Computed values

Compound; Symmetry; Case; Functional; Remark; Magnetic moment [μB/atom]; observed
hexagonal Mn5Ge3; P63/mcm; +2.4% biaxial strain in the (0001) plane; r²SCAN; -; 1.88; unstrained Mn5Ge3 (hexagonal Mn5Si3 (D8_8) type, P63/mcm): saturation moment per atom 1.56 μB (earlier measurement)
Fe2Cr3O12; P21/c; on the lattice of Fe2Se3O12; GGA-PBEsol; -; 0.59; -
CrTi2NbN4; C2/m; -; OFR2; -; 0.16; -
TiCo7; P-6m2; +1.5% biaxial strain in the (0001) plane; r²SCAN; doubtful; 1.21; -